BaPtAs2O8 in C2/m by r2SCAN → magnetization M 0.00 Bohr magnetons per atom
Li4V5O10 in P1 by r²SCAN+U → magnetization M 0.05 Bohr magnetons per atom
YTe3 in Cmcm by vdW-DF3-opt2 → magnetization M 0.00 Bohr magnetons per atom
HfY3O6 in P21/m by r2SCAN → magnetization M 0.00 Bohr magnetons per atom
α-Mg by r²SCAN+rVV10 → magnetization M 0.00 Bohr magnetons per atom
Rh3LaSi2 in Imma by r2SCAN → magnetization M 0.00 Bohr magnetons per atom
Hf4PdAg in P4/mmm by PBEsol → magnetization M 0.00 Bohr magnetons per atom
Ru2TaHf in Fm-3m by r2SCAN (remark: the magnetic order is undecided) → magnetization M 0.08 Bohr magnetons per atom
ZrF4 in I4/mmm by r²SCAN+rVV10 → magnetization M 0.00 Bohr magnetons per atom
Fe2SrO6 in P-31m by r²SCAN+U → magnetization M 0.00 Bohr magnetons per atom
Ga5RuU in P4/mmm by r2SCAN → magnetization M 0.00 Bohr magnetons per atom
NbTaS4 in Pm by r²SCAN+D4 → magnetization M 0.00 Bohr magnetons per atom
Zr3Li4O8 in P2/c by r²SCAN+rVV10 → magnetization M 0.00 Bohr magnetons per atom
Cu2Ti3O in P4132 by r2SCAN (remark: the magnetic order is undecided) → magnetization M 0.00 Bohr magnetons per atom
Ti7Nb(CO3)16 in P-1 by r²SCANh (remark: the magnetic order is undecided) → magnetization M 0.01 Bohr magnetons per atom
CuSc2Si3 in Fmmm by r2SCAN → magnetization M 0.00 Bohr magnetons per atom
ZnMnGe in P4/nmm by r2SCAN (remark: the magnetic order is undecided) → magnetization M 0.00 Bohr magnetons per atom
Sr2ErTaO6 in P21/c by r2SCAN (remark: 4f moments left out) → magnetization M 0.00 Bohr magnetons per atom
AlHf2N MAX phase by HSE06 → magnetization M 0.00 Bohr magnetons per atom
MoOF3 in Imm2 by HSE06+D3 → magnetization M 0.00 Bohr magnetons per atom
Co2ScB2 in I4/mmm by r2SCAN → magnetization M 0.00 Bohr magnetons per atom
Mn4CaSr7Ge8O4S24 in Cm by r2SCAN → magnetization M 0.00 Bohr magnetons per atom
α-Ni2SiO4 by HSE06 → magnetization M 0.00 Bohr magnetons per atom
Al2Ca3N4 in C2/c by r²SCAN+rVV10 → magnetization M 0.00 Bohr magnetons per atom